With r2SCAN, we obtain for Tl2Pd2US4 in C2/m a ρλ along the worst axis of 351 ×10⁻¹⁶ Ω m². Calculations on NbIn in I4/mmm with r2SCAN yield a ρλ along the worst axis of 26.9 ×10⁻¹⁶ Ω m². Calculations on Y2Pt2Ga in C2/c with r2SCAN yield a ρλ along the worst axis of 26.8 ×10⁻¹⁶ Ω m². Calculations on Y3Cu7Zn2 in R-3m with r2SCAN yield a ρλ along the worst axis of 18.7 ×10⁻¹⁶ Ω m². With r2SCAN, we obtain for CaAg in Cmcm a ρλ along the worst axis of 17.6 ×10⁻¹⁶ Ω m². With r2SCAN, we obtain for Ca3Ag3In in C2/m a ρλ along the worst axis of 33.1 ×10⁻¹⁶ Ω m². With r2SCAN, we obtain for FeIrSi in Pnma a ρλ along the worst axis of 16.8 ×10⁻¹⁶ Ω m² and a spin polarisation of the current of 35 %. With r2SCAN, we obtain for Mn5Rh6Si in Immm a ρλ along the worst axis of 47.6 ×10⁻¹⁶ Ω m². With r2SCAN, we obtain for TaNbSe3 in P2_1/m a ρλ along the worst axis of 75.1 ×10⁻¹⁶ Ω m². Calculations on HfZr2NbO in P4/mmm with r2SCAN yield a ρλ along the worst axis of 12.7 ×10⁻¹⁶ Ω m². With r²SCAN+rVV10, we obtain for Mn3CrSe8 in R-3m a ρλ along the worst axis of 80.6 ×10⁻¹⁶ Ω m² and a spin polarisation of the current of 51 %. With r2SCAN, we obtain for Y5NiRh4 in P4/mmm a ρλ along the worst axis of 20.5 ×10⁻¹⁶ Ω m². Calculations on EuMn2O5 in Pbam with r²SCAN+U yield a ρλ along the worst axis of 400 ×10⁻¹⁶ Ω m² and a spin polarisation of the current of 100 %. Calculations on La2BeSiN in P2_1/m with r2SCAN yield a ρλ along the worst axis of 76.5 ×10⁻¹⁶ Ω m². Calculations on AgPdSe2 in R3m with r2SCAN yield a ρλ along the worst axis of 16.4 ×10⁻¹⁶ Ω m². With r2SCAN, we obtain for LaPtCuIn2 in P4/nmm a ρλ along the worst axis of 23.4 ×10⁻¹⁶ Ω m². With r2SCAN, we obtain for Au2GeTe in R-3m a ρλ along the worst axis of 10.4 ×10⁻¹⁶ Ω m². With r²SCAN+rVV10, we obtain for Ba6Au2NS in P2_1/c a ρλ along the worst axis of 54.3 ×10⁻¹⁶ Ω m². With r2SCAN, we obtain for Am4Pd3Au in Pmm2 a ρλ along the worst axis of 26.0 ×10⁻¹⁶ Ω m² and a spin polarisation of the current of -28 %. With r2SCAN, we obtain for Zr3C2P in P6_3/mmc a ρλ along the worst axis of 97.5 ×10⁻¹⁶ Ω m². Calculations on YNi4Pd8 in I4/mmm with r2SCAN yield a ρλ along the worst axis of 17.5 ×10⁻¹⁶ Ω m² and a spin polarisation of the current of 25 %. Calculations on Y3Cu4Au2 in C2/m with r2SCAN yield a ρλ along the worst axis of 18.5 ×10⁻¹⁶ Ω m². Calculations on Mg2MnTaN4 in P2/m with r2SCAN yield a ρλ along the worst axis of 57.5 ×10⁻¹⁶ Ω m² and a spin polarisation of the current of 7 %. Calculations on Y2MgPd3Ge4 in P-4m2 with r2SCAN yield a ρλ along the worst axis of 26.1 ×10⁻¹⁶ Ω m².